- Li4Rh4Pd8Ge3Si3 (C2/m), (100) surface: RPBE ΔE_ads of undissociated CO₂ at the RPBE level -0.14 eV
- graphitic ZnO: DFT-LDA formation enthalpy -1.62 eV per atom [experimental value: ZnO (zincite, P63mc): formation enthalpy -348.3 kJ/mol (298 K)]
- Sn₃Pb₅La₂ (P4/mmm, no. 123): r2SCAN meta-GGA net magnetization 0.00 μ_B/atom
- Cr₂Sc₄Mn₃O₁₂ (I4₁/amd, no. 141): r2SCAN meta-GGA net magnetization 0.43 μ_B/atom